First-principles data

## orthorhombic Zn5Au6Ag (Cmmm, no. 65)
r2SCAN meta-GGA results
mean net atomic charge of Ag from Bader analysis: 0.17 e
mean net atomic charge of Au from Bader analysis: -0.56 e
mean net atomic charge of Zn from Bader analysis: 0.63 e

## trigonal UCr2Ba4S9 (P321, no. 150)
r²SCAN+rVV10 results
mean net atomic charge of Ba from Bader analysis: 1.50 e
mean net atomic charge of Cr from Bader analysis: 1.39 e
mean net atomic charge of U from Bader analysis: 2.04 e
mean net atomic charge of S from Bader analysis: -1.20 e

## monoclinic Sn4AuNi (P2_1/c, no. 14)
r2SCAN meta-GGA results
mean net atomic charge of Ni from Bader analysis: -0.65 e
mean net atomic charge of Au from Bader analysis: -0.83 e
mean net atomic charge of Sn from Bader analysis: 0.37 e

## monoclinic VScO4 (P2_1/c, no. 14)
r2SCAN meta-GGA results
mean net atomic charge of Sc from Bader analysis: 2.14 e
mean net atomic charge of V from Bader analysis: 2.40 e
mean net atomic charge of O from Bader analysis: -1.13 e